First-principles data

Mg₂ZnAl₃Sb₃Te₃ (space group No. 8) by DFT-HSE06 → mean atomic volume 30.7 Å3/atom